{"compound": "manganese mononitride", "space_group": "I4/mmm", "system": "(001) biaxial strain, ε_∥ = +2%, ε_⊥ = 0", "method": "r2SCAN", "net moment [μB per atom]": 0.00}
{"compound": "InRuO4", "space_group": "P2_1/c", "system": "+1.5% equibiaxial strain in (001)", "method": "r2SCAN", "net moment [μB per atom]": 0.49}
{"compound": "PbMn3Ge2", "space_group": "P6/mmm", "method": "rMGGAC", "net moment [μB per atom]": 1.32}
{"compound": "Co3Cu", "space_group": "P63/mmc", "method": "SCAN+rVV10", "net moment [μB per atom]": 1.40}
{"compound": "Ni2AuCuCo", "space_group": "P4mm", "system": "-0.8% equibiaxial strain in (001)", "method": "HSE06", "remark": "doubtful: the cell isn't fully relaxed", "net moment [μB per atom]": 0.83}
{"compound": "wolframite-type iron tungstate", "system": "+0.75% equibiaxial strain in (001)", "method": "HSE06", "net moment [μB per atom]": 0.67}
{"compound": "Co8Pt", "space_group": "I4/mmm", "method": "WC", "net moment [μB per atom]": 1.48}
{"compound": "CaFeOS", "space_group": "Cmc21", "method": "WC", "net moment [μB per atom]": 0.00}
{"compound": "VHf2Se4Te2", "space_group": "P3m1", "method": "r2SCAN+D3(BJ)", "net moment [μB per atom]": 0.11}
{"compound": "Pb2Ir3Co3Ca4", "space_group": "R-3m", "method": "LAK", "net moment [μB per atom]": 0.43}
{"compound": "Cu2PtCo3", "space_group": "Amm2", "system": "with the lattice vectors of Co3NiCu2", "method": "r2SCAN", "net moment [μB per atom]": 1.01}
{"compound": "FePdO2", "space_group": "R-3m", "method": "PBEsol", "net moment [μB per atom]": 0.26}
{"compound": "Ag2Sb2MnTe6", "space_group": "C2/m", "method": "LDA+SOC", "net moment [μB per atom]": 0.32}
{"compound": "HgZn3MnZr", "space_group": "R3m", "system": "ε_[0001] = +1.6%, uniaxial", "method": "AM05", "net moment [μB per atom]": 0.21}
{"compound": "MoCo5", "space_group": "Cmmm", "method": "PBEsol", "net moment [μB per atom]": 0.70}
{"compound": "In4V", "space_group": "Im-3m", "method": "mBEEF", "net moment [μB per atom]": 0.20}
{"compound": "SnCoCu2", "space_group": "F-43m", "system": "with the lattice vectors of Au2CoSn", "method": "AM05", "net moment [μB per atom]": 0.33}
{"compound": "AgGdS2", "space_group": "I4_1md", "method": "LDA+U", "net moment [μB per atom]": 1.75}
{"compound": "MnCrSb2O8", "space_group": "Cmmm", "system": "+0.75% [010]/[100] shear strain", "method": "r2SCAN", "net moment [μB per atom]": 0.58}
{"compound": "Pt5Cr", "space_group": "Pm", "system": "with the lattice vectors of CrAu5", "method": "PBEsol", "net moment [μB per atom]": 0.00}
{"compound": "NiIrMnTi", "space_group": "P4_2/mmc", "method": "r2SCAN", "net moment [μB per atom]": 0.96}
{"compound": "Ti5Co6Ta", "space_group": "Cmmm", "system": "10 GPa", "method": "PBEsol", "remark": "doubtful", "net moment [μB per atom]": 0.24}
{"compound": "Fe2BeSi", "space_group": "Fm-3m", "method": "HSE06", "net moment [μB per atom]": 0.34}
{"compound": "Ni2PtFe3", "space_group": "Cmmm", "system": "+1.2% [001]/[100] shear strain", "method": "AM05", "net moment [μB per atom]": 1.61}